Task: estimate the PBEsol result for a Ge-for-P substitution (Ge_P) (next to 4 Nb and 2 Ta) in orthorhombic ordered Ta₀.₅Nb₀.₅P in Imm2 (1/18 substitution) (remark: doubtful: it includes the strain energy of another functional's geometry).
Answer: substitution energy E_sub 1.76 eV

Q: What does LDA give for an isolated sheet of trigonal HfSeTe in P3m1 (1 monolayer)?
A: The work function φ is 5.00 eV.

Task: estimate the PBEsol result for a L11 CoPt(112̄0) slab (t_film = 8.0 Å).
Answer: electronic density of states near the Fermi level (within about 0.2 eV) 1.273 states/eV per atom, spin polarization near the Fermi level -68.42 % and largest local magnetic moment (spin contribution) 2.017 Bohr magnetons

Q: What does MACE-MPA-0 (machine-learned potential) give for a neutral Pt-on-Li antisite in NaLiPt4 in F-43m (24-atom cell, from the pure elements)?
A: The formation enthalpy is 2.37 eV.

Q: What does r2SCAN give for an orthorhombic ordered Sn₀.₅Si₀.₅O₂(0 1 0) slab in Cmmm (t_film = 13.0 Å)?
A: The ionisation energy is 7.56 eV.

Task: estimate the PBEsol result for a monoclinic AgP₂(0 0 1) slab in P2₁/c (t_film = 3.6 Å).
Answer: average nearest-neighbour interatomic distance 2.233 Å, height difference between the highest and lowest nuclei in the film 2.079 Å and separation of the closest pair of atoms 2.107 Å

Q: What does PBEsol give for a rhombohedral TiNbC₂(112̄0) slab in R3̄m (t_film = 6.2 Å)?
A: The average nearest-neighbour interatomic distance is 2.071 Å, the height difference between the highest and lowest nuclei in the film is 4.589 Å and the separation of the closest pair of atoms is 2.031 Å.

Task: estimate the rVV10 result for cubic Nb₆AlSn in Pm3̄.
Answer: electronic density of states near the Fermi level (within about 0.4 eV) 1.190 states/eV per atom